r²SCAN run on Hf3ZrN4 (space group R-3m) finished: cell volume per atom = 11.7 A^3/atom
r²SCAN run on Sc2Fe3Ga (space group R-3m) finished: cell volume per atom = 15.2 A^3/atom
r²SCAN run on monoclinic Cu2HgGeTe2Se2 (space group C2) finished: cell volume per atom = 25.9 A^3/atom
r2SCANh run on orthorhombic Cu2HgSiSeS3 (space group Pmn21) finished: cell volume per atom = 20.0 A^3/atom